| crystal | space group | system | functional | remark | result |
|---|---|---|---|---|---|
| W2C | P-31m | Re_W, rich limits set by the pure elements or spontaneous vacancies, ignoring other compounds | RPBE on r²SCAN geometries | not checked against measurements | solution energy of Re under W-rich conditions, relative to bulk Re 0.47 eV; solution energy of Re under C-rich conditions, relative to bulk Re 0.42 eV |
| cubic Y2O3 | - | Al_Y-Al_Y associate, charge -1, spin 1/2, on the Y site with 6 O at a mean 2.28 Å and the Y site with 6 O at a mean 2.28 Å, about C1 symmetry, nucleus: Y with 6 O at 2.21 to 2.41 Å, with the most spin | PBEsol on HSE06 geometries | hardly checked against measurements for such a metal; the orbital term is left out, and may be large; the isotropic part lacks core polarization | isotropic HFCC of ⁸⁹Y -47.3 MHz; axial component b of the ⁸⁹Y hyperfine tensor (where A∥ = a + 2b) -3.60 MHz |
| 2×1 reconstructed Si0.5Ge0.5(100) surface, each dimer atom bearing one H, with O added at a density of 0.8 per square nanometre | - | recoil ejection of SiH from the surface, kick along the outward normal to the group SiH as a whole, which has 1 Si-Si, 1 Si-Ge and 1 Si-O bonds to the surface and whose Si lies 1.38 Å below the highest atom, 1.22 nm² cell at 0 K | HSE06 on r²SCAN geometries | not checked against measurements | ΔE for removal of neutral SiH to infinity (all atoms frozen) 8.44 eV |
| single Ru atom adsorbed at the B step edge (triangular microfacet) of Os(0001) | - | - | DFT (PBEsol) | functionals disagree on its spin | ΔE(terrace → step foot) -0.735 eV |
| alpha-Al2O3 | R-3c | Ga_Al-V_O associate, charge +1, spin 1/2, about C1 symmetry, nucleus: Al with 5 O at 1.78 to 1.96 Å, 2.88 Å from the atom with the most spin | r²SCAN on HSE06 geometries | this charge is never the stable one | ²⁷Al nuclear quadrupole coupling constant (NQCC) 5.28 MHz; atomic spin population (Voronoi partitioning) 0.074 electrons |
| amorphous Si2N2O with 1.7 NH2, 3.4 OH and 3.4 NH per nm² | - | etch step (*NH)2(*O)SiF + HCl(g) → (*NH)(*O)SiClF + *NH2 (HCl breaking the Si-N back bond), at the Si that starts bonded to F at 1.59, O at 1.64, N at 1.69 and N at 1.71 Å, whose 1.71 Å bond breaks, 1.18 nm² cell | transition-state theory on r²SCAN+rVV10 | this method missed its lab check on barriers; a higher saddle may lie on the way; its edge-sharing tetrahedra may be unusually reactive; one patch of a glass that a learned potential made; one site of one small amorphous model; the saddle covers only a later part of the step; the surface is metastable, as it has a lower form | base-10 logarithm of the reaction rate in s⁻¹ per unoccupied site, starting from the gaseous reactant at 1 Torr and 250 °C -0.8; base-10 logarithm of the reaction rate in s⁻¹ per unoccupied site, starting from the gaseous reactant at 1 Torr and 600 °C 0.3 |
| Si(111) with every top Si atom bearing a single Cl | - | etch step (*Si)3SiCl + Br(g) → (*Si)2SiBrCl + *Si• (Br• breaking the Si-Si back bond), 1.15 nm² cell | HSE06-D3(BJ)//r²SCAN+rVV10 with a ωB97M-V cluster correction | r2SCAN+rVV10 missed its lab check on barriers; semilocal DFT tends to lower or remove radicals' barriers | intrinsic activation energy (relative to the adsorbed reactant) 1.40 eV; barrier height for the reverse reaction 0.70 eV |
| hydroxylated wurtzite ZnO(0001), with 5.6 bridging OH per nm² | - | C atom (in C2H6InO; bonded to 3 H and C) of the adsorbed product of the step O-InEt2* + H2O → O-InEt(OH)* + C2H6 (earlier: InEt3 binds at O-H and loses Et as C2H6), coverage 0.92 per nm² | PBEsol ΔSCF on r²SCAN+rVV10 geometries | not checked against measurements; the slab has an unscreened polarization field; the product may have lower forms | core-level C 1s binding-energy shift (relative to C bonded to 3 H and C in gaseous InEt3) -1.54 eV |
| the gas-phase protolysis Ti(N(CH3)2)3Cp + CH3OH → Ti(N(CH3)2)2(CH3O)Cp + HN(CH3)2 | - | - | ωB97X-D3(BJ) | - | reacting Ti-N bond length in reactant 1 1.91 Å; Mayer bond order in reactant 1 of the Ti–N bond involved in the reaction 1.00; q(Ti) (Hirshfeld, reactant 1) 0.44 e; r(H-O) for the reacting bond of reactant 2 0.96 Å; Mayer bond order of the second reactant's reacting hydrogen–oxygen bond 0.98 |
| bare θ-TaN(0001), ending in Ta | - | S atom (bonded to 3 Ta of the surface) of reacted EtSH (split into C2H5 (on Ta), S (on Ta) and H (on Ta)), coverage 1.12 per nm² | r²SCAN ΔSCF on r²SCAN+rVV10 geometries | its lab check passed, but had no case like this; the surface is metastable, as it has a lower form; other products may be lower | S 2p3/2 binding energy (referenced to the Fermi level, calibrated to one measured line) 161.45 eV |
| Ruddlesden-Popper phase Sr5Ti4O13 with 2 Sn substituted for Ti in a cell of 2 formula units | - | lowest arrangement found, stress-free, space group Cc, the ideal Ruddlesden-Popper cell's axes a ≤ b, single domain at 0 K and fixed strain | DFT (PBEsol) | the same calculation in r2SCAN+rVV10 missed its lab check; functionals disagree on whether it's polar; seems to include a switch that may be irreversible; the cell is polar, so this may be a frozen ferroelectric's response | dielectric constant along b between fields of ±1 MV/cm 152; field-induced polarization at 1 MV/cm along the b axis, for the stiffer field polarity 9.47 μC/cm2; energy storage density at 1 MV/cm along b, in the stiffer direction 4.13 J/cm³; field-induced polarization at 1 MV/cm along b in the softer sense 17.20 μC/cm2; dielectric energy density at 1 MV/cm applied in the more easily polarised sense of the b axis 5.36 J/cm³ |
| the reaction RuCl2(CO)3* → RuCl2(CO)2* + CO* on Ru/Si-terminated CsCl-type RuSi(110) precovered with 16.5 Ru per nm² | - | 0.97 nm² cell | harmonic transition-state theory on optB88-vdW//rev-vdW-DF2 | the same calculation in rev-vdW-DF2 missed its lab check on clean surfaces' barriers; the program warned about an electronic state; an adsorbed state may be short-lived; it may split as it lands; the surface itself rearranges; may be too fast, as any rise to the separated fragments isn't counted | log10 of the forward rate constant in s⁻¹ at 200 °C 8.8; log10 of the forward rate constant in s⁻¹ at 300 °C 9.5; log10 of the forward rate constant in s⁻¹ at 400 °C 9.9 |